DFT results

DFT-r2SCAN predicts that intermetallic PrNiGa$_2$ [Cmmm] has a nearest neighbours (Ni–Ga) of 2.39 Å and a nearest neighbours (Pr–Ga) of 3.19 Å.